CsCu₂AuS₂ [C2/m, monoclinic] by r2SCAN+rVV10 -> effective mass of conduction electrons along a direction inclined 15° to the reciprocal lattice vector a* 0.27 m₀, electron effective mass along the b axis 0.48 m₀, electron effective mass me* at 15° from c 0.67 m₀